## CaSnTi₂O₆ (Pmm2, #25)
MACE-MPA-0 (machine-learned potential) results
lowest optical phonon at the zone centre (negative if imaginary): 100.9 cm⁻¹

## Sr2GaTaO6 (I4/m), -0.5% biaxial strain in the (001) plane
PBE results
lowest optical phonon at the zone centre (negative if imaginary): 25.68 cm⁻¹
mean electronic relative permittivity: 4.521
long-wavelength refractive index (mean over directions): 2.126
birefringence (extraordinary less ordinary index): 0.015